{"compound": "Li2SnO3(100) surface", "space_group": "Cmc2_1", "system": "slab thickness = 5.0 Å", "method": "HSE06@PBE", "ionization potential (IP) [eV]": 7.51}
{"compound": "Ag2CuAsS4", "space_group": "I-4", "method": "r2SCAN+D3(BJ)-ATM", "calculated max. energy gap near EF [eV]": 0.629, "calculated electronic gap between occupied and empty levels [eV]": 0.629}
{"compound": "Rb2CuCl2Br2", "space_group": "P21/c", "system": "Ga substituting for Cu, 1 in 4", "method": "MS-PBEl", "remark": "doubtful: the cells may be in different spin or electronic states, so their differences needn't come from the stated change", "net spin magnetic moment per cell [μ_B]": 2, "largest local magnetic moment (spin contribution) [μ_B]": 0.426}
{"compound": "Ta2RuFe3", "space_group": "P6_3/mmc", "method": "MACE-MPA-0 (machine-learned potential)", "Hill shear modulus [GPa]": 66.14, "E_VRH [GPa]": 179.1, "C11 [GPa]": 297.5, "C12 [GPa]": 153.1, "C13 [GPa]": 151.3, "C33 [GPa]": 333.0}
{"compound": "Fe5PtPd3Ni(110) surface", "space_group": "P4mm", "system": "slab thickness = 3.7 Å", "method": "r2SCAN", "workfunction [eV]": 4.65}
{"compound": "In2PbF4", "system": "neutral V_Pb defect in a sheet, 28-atom simulation cell", "method": "HSE06", "remark": "doubtful", "ionization potential (IP) [eV]": 5.33}
{"compound": "SrMg2AuGa", "space_group": "I4mm", "method": "PBEsol", "remark": "without LO-TO splitting", "top zone-centre optical mode [1/cm]": 258}
{"compound": "Ir5RhAl6(010) surface", "space_group": "Cmmm", "system": "slab thickness = 19.0 Å", "method": "MS0", "remark": "doubtful: it includes the strain energy of another functional's geometry", "surface energy γ [J m-2]": 2.17}